DFT results

* RuWN<sub>2</sub>(11-20) surface [P3m1, No. 156], film 7.1 angstroms in thickness: LDA mean distance to the nearest neighbour 1.965 Å, distance between the film's outermost nuclei 5.892 Å, shortest distance between two atoms 1.903 Å
* Nb2AsP [Imm2], (010) surface, 6.9 Å film: GGA-PBE mean distance to the nearest neighbour 2.514 Å, distance between the film's outermost nuclei 5.609 Å, shortest distance between two atoms 2.470 Å
* ZrMoTeO<sub>8</sub> [P3m1, No. 156], isolated sheet, 1-layer: PBE+D3(BJ) mean distance to the nearest neighbour 1.809 Å, height between the outermost atoms 7.221 Å, lattice constant a 5.846 Å
* ordered GaTe<sub>0.75</sub>Se<sub>0.25</sub>, isolated sheet: GGA-PBEsol mean distance to the nearest neighbour 2.517 Å, height between the outermost atoms 5.044 Å, lattice constant a 3.985 Å, lattice constant b 6.875 Å, mean distance from Te to its 3 nearest neighbours 2.650 Å, mean distance from Se to its 3 nearest neighbours 2.507 Å
* ordered Mg<sub>0.5</sub>Zn<sub>0.5</sub>O, (010)-cut slab, approximately 11 Å in thickness, {10-10}-oriented in the parent hexagonal frame, cadmium in place of the outermost magnesium: GGA-PBEsol mean distance to the nearest neighbour 1.979 Å, height between the outermost atoms 9.697 Å, distance from a replaced site to the nearest atom of the rest of the film 2.104 Å
* AuIn<sub>4</sub>(100) surface [C2/m, No. 12], film 9.1 angstroms in thickness: GGA-PBEsol mean distance to the nearest neighbour 2.842 Å, distance between the film's outermost nuclei 8.055 Å, shortest distance between two atoms 2.740 Å
* MoReS4 [Pm], sheet, 1 layer: PBE+D3(BJ) mean distance to the nearest neighbour 2.389 Å, height between the outermost atoms 3.306 Å, lattice constant a 3.100 Å, lattice constant b 5.493 Å
* AlSb, (11-20) film, about 11 Å thick, with P for the outermost Sb: GGA-PBEsol mean distance to the nearest neighbour 2.476 Å, height between the outermost atoms 8.216 Å, distance from a replaced site to the nearest atom of the rest of the film 2.332 Å
* Fe<sub>2</sub>RuPb(110) surface [Fm-3m, No. 225], film 8.7 angstroms in thickness: GGA-PBEsol mean distance to the nearest neighbour 2.513 Å, distance between the film's outermost nuclei 7.905 Å, shortest distance between two atoms 2.399 Å
* AgInSn [Cm], (010) surface, 4.3 Å film: GGA-PBE mean distance to the nearest neighbour 2.953 Å, distance between the film's outermost nuclei 3.834 Å, shortest distance between two atoms 2.919 Å
* anatase TiO<sub>2</sub>(110) surface, film 5.3 angstroms in thickness: GGA-PBEsol mean distance to the nearest neighbour 1.807 Å, distance between the film's outermost nuclei 4.349 Å, shortest distance between two atoms 1.781 Å
* rhombohedral Sb(0001) surface, film 14.7 angstroms in thickness: GGA-PBEsol mean distance to the nearest neighbour 2.925 Å, distance between the film's outermost nuclei 12.63 Å, shortest distance between two atoms 2.924 Å